r2SCAN ΔSCF gives Si on Hf's site next to interstitial N in monoclinic HfO2 [P21/c] (charge +1, atom: N with 2 O at 1.42 to 1.49 Å, 1 Si at 1.80 Å and 2 Hf at 2.79 to 2.93 Å, part of the defect) (remark: such values missed their lab check) a core-level N 1s binding-energy shift (relative to N on O's site at charge -1) of 6.13 eV, an initial-state part of the N 1s shift (relative to N on O's site at charge -1) of 5.37 eV and a final-state (screening) part of the N 1s shift (relative to N on O's site at charge -1) of 0.76 eV.

r2SCAN+rVV10 predicts that the reaction [S]* + Ta(NMe2)5 → NMe2* + [S]Ta(NMe2)4* (Ta(NMe2)5 = pentakis(dimethylamido)tantalum) at a full inhibitor layer of butanethiol (bound by BuSH → C4H9* + S* + ½ H2; 2.7 per nm²), less one molecule per cell, on bare W(110) (1.48 nm² cell) (remark: not checked against measurements) has a reaction energy (from the separated reactants to the adsorbed products) of -0.16 eV.

r2SCAN+rVV10//rev-vdW-DF2 predicts that HN(CH3)2 adsorbed on Si-terminated Mo5Si3(110) (remark: the same calculation in rev-vdW-DF2 missed its lab check) has an adsorption energy (negative if bound) of -1.18 eV and a formation energy (against CH4(g), NH3(g) and H2(g)) of 0.93 eV.

unimolecular rate theory on r2SCAN-D4//PBE0-D3(BJ) gives gaseous Al(C2H5)Cl2 (partial pressure 10 Pa in 100 Pa of N2) (remark: the same calculation in ωB97M-V missed its lab check on main-group rates) a log10 of the total one-step unimolecular decomposition rate in s⁻¹ (100 °C) of -7.4, a log10 of the total one-step unimolecular decomposition rate in s⁻¹ (200 °C) of -3.1, a log10 of the total one-step unimolecular decomposition rate in s⁻¹ (300 °C) of -0.4, a log10 of the total one-step unimolecular decomposition rate in s⁻¹ (400 °C) of 1.6 and a temperature at which the total one-step unimolecular decomposition rate reaches 0.01 s⁻¹ of 235 °C.

DD-RSH-CAM gives the Hf_{Mg} defect in normal spinel Al2MgO4 (remark: spin-orbit coupling matters here, and is left out; less sure for a partly filled d or f shell; the host's gap may be too wide) a transition level above valence band (+2/+1) of 7.26 eV, a transition level below conduction band (+2/+1) of 1.97 eV, a transition level above valence band (+1/0) of 8.16 eV and a transition level below conduction band (+1/0) of 1.08 eV.

PBEsol (partly with r2SCAN force constants) + T-matrix and Boltzmann transport gives the Ge_{Si} defect in beta-Si3N4 (defect charge -2, off-center Ge resembling an interstitial next to a vacancy, scattering by free carriers excluded, 1e20 defects per cm³) (remark: the same calculation in r2SCAN missed its lab check on dopants that give free carriers; the defect's scattering is probably a little low; this method makes the pure crystal's conductivity far too high) a mean phonon-defect scattering rate (2 THz) of 1.6 ns⁻¹, a mean phonon-defect scattering rate (3 THz) of 17 ns⁻¹, a mean phonon-defect scattering rate (4 THz) of 230 ns⁻¹, a mean phonon-defect scattering rate (6 THz) of 150 ns⁻¹, a mean phonon-defect scattering rate (8 THz) of 190 ns⁻¹ and a mean phonon-defect scattering rate (12 THz) of 150 ns⁻¹.

LDA gives wurtzite AlN with Gd on 8.33% of the cation sites ((0001) film at -1% biaxial strain, one quasi-random Al44Gd4N48 cell) (remark: the same calculation in r2SCAN+rVV10 missed its lab check) an electromechanical coupling kt² of 7.1 %.

r2SCAN+rVV10//rev-vdW-DF2 gives the elementary step CH2* + O* → CH* + OH* on Co(0001) (remark: not checked against measurements) a reaction energy (each species adsorbed separately) of -0.11 eV.

LAK predicts that O_N in an amorphous-HfO2 stack between TiN(111) electrodes carrying 5.2×10¹⁴ additional O per cm² (3.6 Å deep in the electrode from interface 1, site with 6 Ti nearest neighbours, areal density 8.6×10¹³ cm⁻²) (remark: one site in one model; only its sign was checked against measurements) has a shift of the electron barrier (positive if the effective work function rises) of -0.01 eV.

RPBE//rev-vdW-DF2 gives the reaction SiH2OH* → SiH2* + OH* on Ru(10-11) (remark: not checked against measurements) a reaction energy (each species adsorbed separately) of 0.67 eV.

r2SCAN gives an O atom (bonded to 1 In, 1 Ga and 2 Zn at 1.83 to 2.61 Å) in amorphous InGaZnO4 (defect-free quenched configuration #7) (remark: such values missed their lab check; a learned potential made the glass) a quadrupole coupling C_Q of ¹⁷O of -3.68 MHz and a field-gradient asymmetry η of 0.75.

transition-state theory on optB88-vdW//r2SCAN+rVV10 predicts that the reaction O-H* + HfCl4 → O-HfCl3* + HCl at a full inhibitor layer of (dimethylamino)trimethylsilane (bound by SiMe3(NMe2) + H* → SiC3H9* + C2H7N; 3.9 per nm²), less one molecule per cell, on amorphous Ta2O5 with 4.7 OH per 100 Å² of surface (in-plane cell area 1.27 nm², pressure of the gas 10 Pa) (remark: not checked against measurements; one patch of a glass that a learned potential made; the slab has a lower form; with estimated vibrations) has a Arrhenius activation energy of the reaction from the adsorbed state (250 °C) of 0.90 eV, a log10 of the rate constant of the reaction from the adsorbed state in s⁻¹ (250 °C) of 4.4, a log10 of the reverse rate constant in s⁻¹ (250 °C) of 11.8 and a log10 of the reaction probability per collision (250 °C) of -5.4.

HSE06 predicts that Rh3YSi2 [#191] (at the r2SCAN equilibrium geometry) has a product ρλ of resistivity and mean free path (constant mean free path, along a) of 42.6 ×10⁻¹⁶ Ω m², a product ρλ of resistivity and mean free path (constant mean free path, along c) of 7.33 ×10⁻¹⁶ Ω m² and a product ρλ of resistivity and mean free path (constant mean free path, from the conductivity's mean over directions) of 16.4 ×10⁻¹⁶ Ω m².

HSE06 (partly with r2SCAN force constants) + T-matrix and Boltzmann transport gives the P_{O} defect in beta-Ga2O3 (P off-center from the threefold O site adjoining two tetrahedrally coordinated Ga, charge state +1, 1×10²⁰ defects cm⁻³, 300 K, BTE-RTA excluding scattering by free carriers) (remark: the same calculation in r2SCAN missed its lab check on dopants that give free carriers; the defect's scattering is probably a little low) a phonon frequency (below which 50% of the heat is carried) of 2.0 THz and a phonon mean free path (below which 50% of the heat is carried) of 78 nm.

PBEsol + dilute-defect thermodynamics with r2SCAN vibrations predicts that the Ru_{i} defect in RuSi [#221] (near-⟨110⟩ Ru-Ru split interstitial on the Ru site) (remark: not checked against measurements) has a log10 of the equilibrium concentration per lattice site at 400 °C (stoichiometric crystal) of -53.6, a log10 of the equilibrium concentration per lattice site at 400 °C (0.2 at.% excess Ru) of -50.4 and a log10 of the equilibrium concentration per lattice site at 400 °C (0.2 at.% excess Si) of -56.9.

ωB97M-V//ωB97X-D3(BJ) predicts that the formation of MoOCl3 and HCl from MoOCl4 and a free H atom via gas-phase abstraction has a Eckart tunneling factor at the highest transition state (100 °C) of 1.1, a Eckart tunneling factor at the highest transition state (200 °C) of 1.1, a Eckart tunneling factor at the highest transition state (300 °C) of 1 and a Eckart tunneling factor at the highest transition state (400 °C) of 1.

r2SCAN+rVV10 predicts that the reaction NH2* → NH* + H* (decomposition of an adsorbed fragment; the group's H moves to a surface Si atom that is two bonds from its site) at two neighbouring atoms of a step's edge (Si-NH2 and bare Si) on H-precovered 4H-SiC(000-1) surface with bilayer steps, bare only where the reaction needs open sites (2.62 nm² simulation cell) has a length of the new H-Si bond in the product of 1.50 Å.

PBEsol + defect scattering theory gives the W_{Al} defect in AlCu [#12] (Al site, Wyckoff position 4i, nearest neighbor Cu at 2.43 Å, β = 125°) (remark: not checked against measurements) a residual resistivity in the dilute limit (averaged over directions) of 42.2 μΩ cm per at.%.

transition-state theory on optB88-vdW//r2SCAN+rVV10 predicts that the reaction N-H* + MoO2Br2 → N-MoO2Br* + HBr on AlN(0001), with NH2 on three in four of the top Al atoms and NH3 on the rest (1.00 nm² cell, gas at 10 Pa) (remark: not checked against measurements; the adsorbed by-product has given its proton to another atom; the polar slab has an unscreened field) has a Arrhenius activation energy of desorption of the gaseous product (250 °C) of 0.45 eV and a log10 of the rate constant of desorption of the gaseous product in s⁻¹ (250 °C) of 11.5.

harmonic transition-state theory on r2SCAN+rVV10//rev-vdW-DF2 gives H atom transfer from adsorbed AlHI2 to the Al-terminated Al3Ti(110) surface, leaving AlI2* (remark: the same calculation in rev-vdW-DF2 missed its lab check on barriers) a log10 of the forward rate constant in s⁻¹ (200 °C) of 9.1, a log10 of the forward rate constant in s⁻¹ (300 °C) of 9.9, a log10 of the forward rate constant in s⁻¹ (400 °C) of 10.5, a log10 of the backward rate constant in s⁻¹ (300 °C, per site at unit coverages) of 10.0 and a log10 of the reaction probability per collision from the gas (300 °C) of 0.0.

ωB97M-V//ωB97X-D3(BJ) predicts that the gas-phase ion-pair formation e⁻ + AlMe(AsH3) → Al(AsH3)⁺ + CH3⁻ + e⁻ (remark: not checked against measurements) has a thermochemical threshold energy at 0 K of 8.16 eV.

r2SCAN with HSE06 band edges gives interstitial N in hexagonal La2O3 [P-3m1] (remark: a lower state may be missing; a further charge may be stable) a highest stable charge of 3 e.

PBE0-D3(BJ) gives the gas-phase reaction AsCl2(NMe2) → AsCl2 + NMe2 (remark: not checked against measurements) a bond dissociation enthalpy at 298 K of 240.8 kJ/mol and a reaction entropy at 298 K and 1 bar of 183 J/(mol K).

RPBE on r2SCAN+rVV10 geometries predicts that isolated In atom on substrate-free single-layer h-BN with a 21.8° misorientation tilt boundary of pentagons and heptagons having homonuclear B-B bonds (remark: not checked against measurements) has a barrier to pass through the sheet from where it lands (from above) of 6.83 eV and a barrier to pass through the sheet from where it lands (from below) of 6.63 eV.

HSE06 on r2SCAN+rVV10 geometries gives Mg/Nb co-substituted wurtzite GaN with cation-site fractions of 25% Mg and 12.5% Nb (σ = 0, Ga30Mg12Nb6N48 SQS (one configuration), lowest path found for P reversal of 48 f.u., no constraint on the path) (remark: not checked against measurements) a switching barrier of 71.1 meV per formula unit.

HSE06-D3(BJ)//r2SCAN+rVV10 predicts that a neutral Te atom on P's site in H-covered InP(001)-2×2 (one H on each dimer, 1.39 nm² cell) (remark: r2SCAN+rVV10 missed its lab check; includes a rearrangement of the surface) has a segregation energy from the ninth atomic layer to the top atomic layer (a covered site) (negative if favourable) of -0.20 eV.

ωB97M-V/SMD//B3LYP-D4 with no outer waters predicts that aqueous [Co(C2H5O7P2)(H2O)4]⁻ (octahedral, quartet, ligand bound by 2 phosphoryl O, protonated at alcohol O and phosphoryl O; ligand, in any protonation state: 1-hydroxyethane-1,1-diphosphonate) has an intrinsic atomic orbital charge on Co of 1.41 e, an intrinsic atomic orbital charge on the 1-hydroxyethane-1,1-diphosphonate ligand of -2.54 e, a mean intrinsic atomic orbital charge per water ligand of 0.03 e, an intrinsic atomic orbital charge on the most positive H of 0.432 e and a spin population on Co of 2.79.

r2SCAN predicts that slip by 1/3[2-1-10] on the (01-10) plane in WC [#187] has a slip vector length of 2.913 Å.

r2SCAN+rVV10 predicts that an MFM capacitor at 0 V (ferroelectric: Pca21 ZrO2 (111), both electrodes: Ir (111)) (sharp-interface monodomain model, 6 cation planes, fcc Ir strained to the film's in-plane cell, cubic fluorite reference for P) (remark: not checked against measurements) has an out-of-plane zero-field polarization of the structure in the film's middle (counted from cubic fluorite) of 34.6 μC/cm², an electric displacement field in the film's middle of 35.3 μC/cm², an out-of-plane strain in the film's middle (relative to the bulk at the same in-plane lattice) of 0.0 % and a mean out-of-plane polar cation-anion offset in the bulk of 0.17 Å.

r2SCAN+rVV10 gives Li/Si co-substituted wurtzite AlN with cation-site fractions of 8.33% Li and 16.7% Si (fully relaxed Al36Si8Li4N48 supercell, one special quasi-random structure) a volume per cation site of 20.35 Å³, a c/a ratio of 1.605 and a mean internal parameter u of 0.3803.

B2GP-PLYP-D3(BJ)//ωB97X-D3(BJ) gives gaseous RuOCl (name: chlorooxoruthenium) (remark: not checked against measurements; a ground state's spin is unsure; spin-contaminated; an electronic state is unsure) a vertical electron affinity of 1.87 eV.

BEEF-vdW on rescaled rev-vdW-DF2 geometries predicts that outward diffusion of O at the Cu(100) surface (1.7 O atoms/nm², from its most stable site up to 2.15 Å deep to that on the surface) has an overall barrier (without zero-point energy) of 0.02 eV.